DFT results

antiperovskite MgCo₃C (Pm-3m)
functional: HSEsol
remark: doubtful
volume per atom: 10.9 Å³/atom